Relaxed structures from a DFT study of Cd on Al's site at the Al core of the 30° Shockley partial in AlP (F-43m)

They can include metastable forms and reference structures, such as a clean host or a free molecule. Learned potentials proposed many of the starting structures, and made any amorphous part.

The defect in the dipole's cell (Al287CdP288, charge -1), relaxed in r2SCAN:
576
Lattice="20.7067 -18.9869 0.9243 19.6401 18.9869 -0.847 0 0 15.4947" pbc="T T T"
P 12.069 9.079 -0.36
Al 27.742 9.869 -0.306
P 16.601 5.921 -0.198
P 23.321 5.913 -0.174
Al 18.844 6.703 -0.168
Al 25.55 6.702 -0.228
P 18.817 9.073 -0.18
P 25.518 9.073 -0.23
Al 14.32 9.868 -0.244
Al 21.054 9.859 -0.177
P 14.348 12.24 -0.218
Al 23.286 13.018 -0.173
Al 23.393 3.541 -0.119
Al 16.669 3.555 -0.134
P 21.057 12.23 -0.142
Al 16.594 13.03 -0.148
P 16.671 15.401 -0.06
P 23.312 15.39 -0.098
Al 14.695 0.401 0.037
Al 21.281 0.382 0.023
Al 18.914 16.206 -0.04
P 12.531 -0.445 0.127
Al 25.924 -2.77 0.217
P 30.639 -3.503 0.255
Al 12.556 -2.821 0.272
P 28.301 -6.695 0.373
Al 10.36 -6.081 0.449
Al 30.556 -5.846 0.44
P 10.396 -3.754 0.454
P 8.101 -6.76 0.571
Al 5.884 -2.793 0.683
Al 32.831 -2.731 0.775
P 5.934 -0.409 0.816
Al 3.776 0.43 0.923
P 39.812 -0.405 1.026
Al 37.586 0.391 1.089
P 32.997 -0.368 1.176
P 4.089 2.785 1.161
Al 6.363 3.557 1.224
P 6.421 5.927 1.325
Al 33.32 3.623 1.415
P 33.356 5.987 1.454
Al 8.682 6.696 1.499
P 9.254 -0.593 1.614
P 11.03 2.715 1.608
P 31.098 2.947 1.568
P 13.217 5.915 1.648
Al 28.884 6.758 1.598
P 28.868 9.12 1.615
Al 10.944 9.912 1.552
Al 13.271 3.547 1.721
P 26.67 5.933 1.703
Al 15.465 6.706 1.726
P 15.45 9.077 1.704
Al 24.403 9.856 1.716
P 24.397 12.227 1.748
P 28.975 -0.297 1.807
P 17.797 2.758 1.823
P 24.511 2.755 1.821
Al 20.036 3.543 1.833
Al 26.734 3.556 1.757
P 19.966 5.914 1.775
Al 22.203 6.699 1.764
P 22.171 9.071 1.755
Al 17.694 9.865 1.755
P 17.711 12.237 1.791
Al 19.949 13.028 1.805
Al 24.652 0.381 1.926
P 20.008 15.401 1.89
Al 22.24 16.206 1.866
P 15.72 -0.401 2.027
P 22.42 -0.408 1.962
Al 11.359 0.386 1.981
Al 17.944 0.392 1.979
P 18.092 -16.219 2.128
Al 20.321 -15.421 2.09
P 20.319 -3.561 2.101
Al 15.85 -2.77 2.132
Al 22.559 -2.777 2.103
Al 31.041 0.664 2.148
P 20.388 -13.049 2.166
Al 22.627 -12.261 2.174
Al 15.941 -12.235 2.224
P 15.943 -9.866 2.249
P 22.646 -9.893 2.201
Al 18.174 -9.085 2.204
Al 24.89 -9.106 2.243
P 18.15 -6.716 2.187
P 24.874 -6.747 2.214
Al 20.386 -5.93 2.17
P 13.632 -3.573 2.231
P 26.964 -3.593 2.177
Al 13.675 -5.945 2.269
Al 27.112 -5.917 2.277
Al 9.226 -2.898 2.304
Cd 29.37 -2.758 2.306
P 29.411 -9.906 2.381
Al 11.468 -9.111 2.377
P 11.454 -6.747 2.409
P 31.668 -6.692 2.428
Al 6.982 -5.979 2.518
Al 33.925 -5.929 2.632
P 7 -3.613 2.57
Al 7.244 0.398 2.625
P 33.987 -3.559 2.715
Al 36.248 -2.783 2.805
P 2.751 -0.405 2.87
Al 0.536 0.403 2.925
P 36.463 -0.414 3.002
Al 34.23 0.356 3.098
P 7.544 2.719 3.145
P 34.391 2.753 3.316
Al 32.237 6.744 3.411
Al 9.825 3.466 3.48
Al 30.028 3.677 3.542
P 9.82 5.858 3.463
P 29.991 6.032 3.53
P 12.067 9.077 3.512
Al 12.066 6.695 3.563
Al 25.554 6.713 3.644
P 25.524 9.085 3.643
Al 14.316 9.872 3.63
Al 27.751 9.883 3.565
P 14.406 2.751 3.696
P 27.841 2.784 3.697
Al 16.657 3.542 3.743
P 16.595 5.912 3.676
P 23.325 5.917 3.699
Al 18.839 6.7 3.706
P 18.818 9.072 3.692
Al 21.056 9.862 3.696
P 14.34 12.247 3.656
P 21.069 12.237 3.73
Al 16.587 13.031 3.729
Al 23.302 13.03 3.7
Al 27.962 0.389 3.785
P 21.163 2.755 3.778
Al 23.393 3.544 3.751
P 16.649 15.403 3.82
P 23.361 15.408 3.773
Al 18.892 16.204 3.836
P 19.084 -0.405 3.909
P 25.738 -0.408 3.894
Al 14.539 0.392 3.931
Al 21.306 0.385 3.888
P 21.434 -16.21 4.021
Al 23.679 -15.412 4.03
Al 19.201 -2.774 4.031
P 12.277 -0.409 4.047
Al 16.969 -15.429 4.078
P 17.038 -13.048 4.147
P 23.752 -13.042 4.114
Al 19.27 -12.255 4.111
P 19.287 -9.881 4.139
Al 21.525 -9.092 4.134
P 21.507 -6.722 4.116
Al 17.032 -5.935 4.127
Al 23.752 -5.933 4.135
P 16.975 -3.566 4.064
P 23.666 -3.565 4.076
Al 25.914 -2.779 4.081
Al 26.002 -12.252 4.177
P 26.037 -9.879 4.192
Al 14.826 -9.094 4.198
P 14.805 -6.726 4.19
P 28.305 -6.691 4.236
Al 12.492 -2.776 4.151
P 12.601 -9.884 4.284
Al 28.288 -9.072 4.293
Al 10.306 -5.92 4.33
P 10.258 -3.511 4.342
P 8.094 -6.735 4.444
Al 30.573 -5.879 4.368
P 30.68 -3.53 4.375
Al 5.959 -2.79 4.551
P 6.228 -0.413 4.642
Al 32.903 -2.777 4.701
Al 31.126 0.626 4.743
Al 3.961 0.397 4.768
P 39.749 -0.407 4.91
Al 37.529 0.394 4.977
P 4.121 2.766 5.026
P 33.2 -0.437 5.076
Al 6.382 3.544 5.081
P 6.429 5.918 5.187
Al 33.332 3.612 5.278
P 33.357 5.978 5.331
Al 8.685 6.691 5.366
Al 10.951 9.883 5.44
P 10.984 2.684 5.507
P 31.127 2.889 5.451
P 13.204 5.897 5.525
Al 28.877 6.767 5.479
P 28.866 9.127 5.49
Al 13.246 3.521 5.604
Al 26.719 3.568 5.613
P 19.968 5.913 5.647
P 26.663 5.942 5.579
Al 15.456 6.696 5.598
Al 22.203 6.697 5.636
P 15.447 9.069 5.574
P 22.17 9.068 5.628
Al 17.692 9.86 5.626
Al 24.402 9.853 5.59
P 24.392 12.222 5.626
P 29.177 -0.367 5.727
P 17.802 2.758 5.693
P 24.5 2.758 5.695
Al 20.039 3.543 5.705
P 17.713 12.233 5.659
Al 19.951 13.028 5.674
Al 22.245 16.211 5.722
P 15.738 -0.408 5.837
P 22.399 -0.408 5.849
Al 17.956 0.392 5.821
Al 24.623 0.384 5.808
P 20.012 15.402 5.751
P 18.078 -16.217 6.002
Al 20.312 -15.416 5.965
P 20.388 -13.042 6.04
Al 22.627 -12.245 6.048
Al 20.383 -5.932 6.048
P 20.309 -3.563 5.988
P 27.126 -3.533 6.05
Al 15.851 -2.776 5.988
Al 22.542 -2.776 5.989
Al 15.941 -12.238 6.098
P 15.942 -9.868 6.129
P 22.657 -9.874 6.074
Al 18.173 -9.087 6.081
Al 24.905 -9.082 6.117
P 18.147 -6.717 6.068
P 24.903 -6.71 6.086
Al 13.678 -5.952 6.125
Al 27.156 -5.905 6.149
P 13.633 -3.581 6.062
Al 29.391 -2.71 6.12
Al 11.235 0.375 6.066
Al 11.468 -9.116 6.219
P 11.456 -6.753 6.214
P 29.411 -9.911 6.251
P 31.685 -6.732 6.329
Al 6.978 -5.99 6.404
Al 9.197 -2.893 6.405
Al 33.934 -5.943 6.524
P 6.977 -3.628 6.483
P 34.013 -3.574 6.648
Al 36.26 -2.778 6.706
P 2.774 -0.397 6.672
Al 7.118 0.42 6.714
Al 0.553 0.404 6.753
P 36.434 -0.405 6.919
Al 34.206 0.41 7.036
P 7.505 2.754 7.042
P 9.206 -0.583 7.084
P 34.396 2.784 7.202
P 9.812 5.869 7.34
Al 32.23 6.75 7.282
Al 9.802 3.483 7.368
Al 30.01 3.627 7.384
P 29.996 5.995 7.391
Al 12.065 6.688 7.442
P 12.075 9.066 7.396
Al 27.741 9.869 7.442
P 27.823 2.779 7.545
P 16.601 5.92 7.547
Al 25.547 6.705 7.523
P 25.516 9.075 7.52
Al 14.325 9.86 7.507
P 14.356 12.232 7.536
Al 27.995 0.408 7.615
P 14.43 2.754 7.564
Al 23.389 3.542 7.628
Al 16.668 3.554 7.612
P 23.319 5.914 7.575
Al 18.843 6.703 7.578
P 18.817 9.073 7.565
Al 21.054 9.859 7.569
P 21.057 12.23 7.604
Al 16.601 13.026 7.603
Al 23.286 13.019 7.573
P 23.312 15.391 7.647
P 25.768 -0.398 7.74
P 21.157 2.754 7.655
P 16.679 15.398 7.697
Al 18.92 16.206 7.711
P 19.049 -0.402 7.79
Al 14.694 0.4 7.783
Al 21.28 0.384 7.77
P 21.439 -16.21 7.885
Al 23.686 -15.413 7.889
P 16.954 -3.559 7.942
P 23.707 -3.558 7.933
Al 19.183 -2.77 7.909
P 12.53 -0.446 7.873
Al 16.979 -15.42 7.959
P 17.043 -13.043 8.023
P 23.755 -13.041 7.978
Al 19.273 -12.251 7.986
Al 26.007 -12.26 8.044
P 19.294 -9.878 8.013
Al 21.532 -9.087 8.009
P 21.518 -6.717 7.988
Al 17.02 -5.931 8.002
Al 23.763 -5.927 8.008
Al 12.554 -2.821 8.019
Al 25.957 -2.762 7.951
P 26.038 -9.883 8.063
Al 14.814 -9.089 8.073
P 14.788 -6.718 8.067
P 28.299 -6.702 8.116
P 30.568 -3.476 8.138
P 12.581 -9.864 8.158
Al 28.29 -9.086 8.166
Al 10.359 -6.081 8.196
Al 30.55 -5.869 8.215
P 10.395 -3.755 8.2
P 8.1 -6.76 8.319
Al 5.884 -2.792 8.429
Al 32.837 -2.729 8.555
P 5.933 -0.409 8.563
Al 3.776 0.431 8.669
P 39.814 -0.404 8.775
Al 37.589 0.393 8.838
P 33.008 -0.369 8.928
P 4.089 2.786 8.908
Al 6.363 3.557 8.972
P 6.421 5.927 9.072
Al 33.312 3.609 9.162
P 33.35 5.975 9.201
Al 8.683 6.692 9.247
P 31.085 2.918 9.314
Al 28.883 6.755 9.343
Al 10.947 9.898 9.305
P 9.254 -0.593 9.36
P 11.03 2.713 9.355
P 13.22 5.908 9.397
P 26.671 5.926 9.449
P 28.867 9.117 9.362
Al 13.272 3.541 9.469
Al 26.734 3.547 9.5
P 19.964 5.915 9.522
Al 15.467 6.702 9.474
Al 22.2 6.7 9.511
P 15.455 9.071 9.453
P 22.17 9.072 9.502
Al 17.698 9.861 9.503
Al 24.401 9.86 9.463
P 17.718 12.233 9.539
P 24.396 12.23 9.495
P 29.003 -0.42 9.585
P 17.794 2.759 9.57
P 24.51 2.755 9.568
Al 20.031 3.545 9.58
Al 19.954 13.027 9.553
P 20.017 15.4 9.636
Al 22.247 16.207 9.613
P 22.421 -0.407 9.709
Al 11.359 0.385 9.728
Al 17.94 0.394 9.725
Al 24.65 0.383 9.673
Al 20.324 -15.416 9.837
P 20.326 -3.56 9.848
P 15.717 -0.401 9.774
P 18.093 -16.216 9.875
P 20.392 -13.043 9.913
Al 22.632 -12.252 9.922
P 22.657 -9.88 9.948
P 18.151 -6.716 9.935
Al 20.388 -5.929 9.917
P 27.095 -3.555 9.936
Al 15.845 -2.77 9.879
Al 22.566 -2.774 9.851
Al 31.062 0.64 9.918
Al 15.936 -12.24 9.971
P 15.941 -9.87 9.996
Al 18.173 -9.087 9.951
Al 24.903 -9.09 9.991
P 24.895 -6.719 9.962
Al 13.673 -5.946 10.016
Al 27.145 -5.922 10.031
P 13.629 -3.574 9.978
Al 29.343 -2.734 9.988
P 29.411 -9.909 10.129
Al 11.467 -9.113 10.124
Al 9.225 -2.898 10.052
P 11.453 -6.749 10.157
P 31.675 -6.702 10.182
Al 6.982 -5.978 10.265
P 6.999 -3.612 10.317
Al 33.933 -5.938 10.383
Al 7.244 0.398 10.372
P 33.991 -3.566 10.474
Al 36.257 -2.783 10.559
P 2.753 -0.404 10.617
Al 0.539 0.405 10.673
P 36.467 -0.414 10.753
Al 34.24 0.359 10.854
P 7.544 2.719 10.892
P 34.391 2.755 11.066
Al 9.825 3.464 11.228
P 9.82 5.856 11.211
Al 32.237 6.741 11.158
Al 30.03 3.673 11.287
P 29.99 6.027 11.274
Al 12.068 6.687 11.31
P 12.074 9.067 11.257
Al 27.75 9.884 11.31
P 14.406 2.75 11.445
P 27.85 2.759 11.428
P 16.596 5.911 11.425
P 23.323 5.918 11.444
Al 25.551 6.716 11.385
P 18.819 9.071 11.442
P 25.523 9.087 11.387
Al 14.321 9.867 11.377
Al 21.057 9.862 11.445
P 14.347 12.241 11.404
Al 23.302 13.031 11.448
P 21.159 2.756 11.523
Al 16.657 3.541 11.492
Al 23.388 3.545 11.497
Al 18.84 6.699 11.455
P 21.07 12.236 11.479
Al 16.593 13.028 11.476
P 23.363 15.409 11.522
P 25.735 -0.407 11.641
Al 21.301 0.387 11.633
Al 27.963 0.366 11.559
P 16.665 15.399 11.562
Al 18.903 16.204 11.581
P 19.081 -0.405 11.653
Al 14.538 0.391 11.68
P 21.435 -16.208 11.768
Al 16.971 -15.426 11.825
Al 23.68 -15.41 11.777
P 16.973 -3.566 11.809
P 23.698 -3.563 11.809
Al 19.197 -2.773 11.773
Al 25.946 -2.768 11.848
P 12.277 -0.41 11.795
P 17.039 -13.047 11.894
P 23.753 -13.039 11.861
Al 19.271 -12.253 11.858
Al 26.003 -12.25 11.924
P 19.29 -9.879 11.886
P 26.037 -9.875 11.941
Al 14.825 -9.095 11.945
Al 21.529 -9.089 11.882
P 14.804 -6.727 11.936
P 21.513 -6.718 11.862
Al 17.031 -5.935 11.873
Al 23.758 -5.931 11.888
Al 12.49 -2.776 11.899
P 12.6 -9.887 12.03
Al 28.29 -9.08 12.044
P 28.302 -6.695 11.993
P 30.575 -3.459 11.971
Al 10.306 -5.92 12.077
Al 30.553 -5.858 12.086
P 10.256 -3.511 12.09
P 8.094 -6.735 12.191
Al 5.96 -2.789 12.3
Al 32.867 -2.756 12.418
P 6.23 -0.413 12.39
Al 3.962 0.397 12.516
Al 31.116 0.639 12.513
P 39.753 -0.406 12.657
Al 37.533 0.396 12.727
P 33.19 -0.429 12.823
P 4.121 2.766 12.773
Al 6.383 3.545 12.828
P 6.43 5.918 12.934
Al 33.334 3.615 13.029
P 33.358 5.98 13.079
Al 8.686 6.692 13.114
P 31.126 2.901 13.202
Al 28.877 6.768 13.224
P 28.865 9.128 13.235
Al 10.95 9.893 13.168
P 10.984 2.684 13.256
Al 26.716 3.571 13.343
P 13.205 5.896 13.275
P 26.663 5.944 13.313
Al 15.457 6.696 13.347
P 15.448 9.069 13.324
Al 24.402 9.852 13.337
P 17.802 2.758 13.442
P 24.498 2.758 13.435
Al 13.247 3.521 13.353
P 19.968 5.913 13.396
Al 22.204 6.697 13.383
P 22.171 9.068 13.377
Al 17.693 9.86 13.375
P 17.714 12.232 13.408
P 24.393 12.221 13.374
Al 19.952 13.028 13.422
P 29.171 -0.355 13.491
Al 20.039 3.543 13.453
P 20.014 15.401 13.5
Al 22.246 16.211 13.471
P 15.737 -0.408 13.585
P 22.393 -0.409 13.589
Al 17.956 0.391 13.568
Al 24.614 0.384 13.56
P 18.08 -16.215 13.748
Al 20.313 -15.415 13.712
P 20.309 -3.563 13.723
Al 15.851 -2.776 13.735
Al 22.543 -2.777 13.721
P 20.388 -13.041 13.787
Al 15.941 -12.237 13.846
Al 22.628 -12.245 13.796
P 22.658 -9.873 13.822
Al 18.173 -9.086 13.828
P 18.147 -6.717 13.814
P 24.903 -6.709 13.837
Al 20.383 -5.932 13.794
P 13.633 -3.581 13.809
P 27.123 -3.53 13.811
Al 11.236 0.375 13.814
P 15.942 -9.867 13.876
Al 24.905 -9.082 13.868
Al 13.678 -5.951 13.872
Al 27.154 -5.902 13.911
Al 29.388 -2.702 13.858
P 29.412 -9.91 14.001
Al 11.468 -9.115 13.965
P 11.456 -6.753 13.961
P 31.678 -6.72 14.042
Al 6.978 -5.99 14.152
P 6.977 -3.629 14.232
Al 9.197 -2.893 14.154
Al 33.928 -5.934 14.26
P 34.01 -3.564 14.354
Al 36.259 -2.778 14.432
P 2.776 -0.397 14.42
Al 0.554 0.404 14.501
Al 7.119 0.421 14.462
P 36.432 -0.405 14.662
P 9.206 -0.583 14.832
Al 34.203 0.407 14.792
P 7.505 2.755 14.789
P 34.397 2.785 14.95
Al 32.232 6.756 15.031
Al 9.802 3.485 15.116
Al 30.006 3.638 15.139
P 9.812 5.872 15.087
P 29.997 6.005 15.138
Al 12.063 6.698 15.186
P 14.431 2.755 15.314
P 27.809 2.816 15.277
Al 27.969 0.454 15.367
P 21.16 2.752 15.402
P 19.049 -0.402 15.536
P 25.755 -0.399 15.48
P 21.44 -16.211 15.632
Al 23.686 -15.414 15.637
Al 16.979 -15.421 15.706
P 23.755 -13.043 15.726
Al 19.273 -12.252 15.733
P 21.512 -6.721 15.735
Al 17.021 -5.93 15.749
P 16.957 -3.559 15.686
P 23.676 -3.561 15.665
Al 19.187 -2.771 15.652
P 17.043 -13.043 15.77
Al 26.008 -12.261 15.791
P 19.291 -9.879 15.759
P 26.038 -9.885 15.812
Al 14.816 -9.087 15.82
Al 21.528 -9.09 15.757
P 14.789 -6.716 15.813
Al 23.755 -5.929 15.76
P 12.582 -9.86 15.904
Al 28.288 -9.076 15.914
